Calculated properties

Formula, System, Theory, Remark, Longest intra-adsorbate Si-H bond length [Å], d_Si–Si of the adsorbed species [Å]
adsorbed Si2H6 on Rh(211) with preadsorbed Cl at 5.6 atoms/nm², 1.07 nm² of surface per periodic cell, rev-vdW-DF2, "an adsorbed state may be short-lived; only a state on top of the layer, and a chemisorbed one may have been missed; it may split as it lands", 1.50, 2.35
Si2H6 on the Si-terminated (112) surface of tetragonal WSi2 bearing 4.8 CH3 species per nm², 1.24 nm² of surface per periodic cell, rev-vdW-DF2, -, 1.50, 2.35